Simulation summary

Crystal & Symmetry & System & Functional & Remark & Result \\
\hline
CuP2BiSe6 & R-3, #148 & 2D form, 2 ML & rev-vdW-DF2 & - & direction-averaged hole mass mh (harmonic mean) 0.915 m_0 \\
LiCd2GaS4 & I-42m & - & DFT (r2SCAN) & - & direction-averaged hole mass mh (harmonic mean) 0.525 m_0; shear modulus (VRH average) 19.65 GPa; isotropic Young's modulus in the Voigt–Reuss–Hill (VRH) scheme 52.44 GPa; C11 68.81 GPa; C12 41.07 GPa; C13 46.94 GPa \\
La3YO6 & Cm & - & hybrid DFT (HSE06) & doubtful & direction-averaged hole mass mh (harmonic mean) 2.072 m_0 \\
Cs4Li3AgTi2Te8 & C2, #5 & - & DFT (PBEsol) & - & direction-averaged hole mass mh (harmonic mean) 0.724 m_0; mixing energy relative to Cs2Li2TiTe4 and Cs2Ag2TiTe4 in the C222 structure 0.105 meV atom⁻¹ \\